Calculated properties

GaMo$_{2}$C [P$\bar{6}$m2, no. 187] | SCAN+rVV10 | theoretical electronic band gap 0.0 eV; vs experimental value: GaMo2C (MAX phase): band gap = 0 eV (a metal, no gap)